DFT results

- an O vacancy near the interface of SiO2 on the polar faces of GaN, 1.4 Å into the amorphous SiO2 from interface 2, the N face, (000-1), of GaN against SiO2, at a site bonded to 2 Si: HSE06 (remark: one site in one model; shallow levels aren't counted; includes a wider rearrangement of the stack) stable defect charge at E$_{F}$ − E$_{V}$ = 0, with E$_{V}$ that of GaN 2 e, most stable defect charge when the Fermi energy is at the bottom of the GaN conduction band 0.00 e